Crystal, Symmetry, Case, Method, Remark, Result
Hf2Se3Te, P3m1, -1.5% uniaxial strain along [1-100], HSE06+D3(BJ), -, calculated band gap 0.00 eV
Se4O9, R-3, -1% (0001) biaxial strain, DFT (LDA), -, volume per atom 11.8 Å³ per atom
ordered Hf0.5Ti0.5Mn2, F-43m, -, DFT-r2SCAN, doubtful, volume per atom 13.7 Å³ per atom
RbMg4P2As, P4/mmm, -, PET-OMat-S+D3(BJ) (machine-learned potential), -, VRH shear modulus G 21.53 GPa; isotropic Young's modulus in the Voigt–Reuss–Hill (VRH) scheme 53.96 GPa; C11 92.59 GPa; C12 17.37 GPa; C13 12.87 GPa; C33 62.67 GPa
AuCuZn4, C2/m, -, DFT-PBEsol, -, K_0 125 GPa
Ga2AlP3, I-4m2, +0.75% biaxial strain in the (001) plane, MS2, -, calculated band gap 1.87 eV
SrMn2NAs, Cmcm, fixed CaMn2NAs cell, PBEsol+DMFT, -, calculated band gap 0.00 eV
CaB2C2, Pnnm, -, DFT-PBEsol, -, formation enthalpy -0.24 eV per atom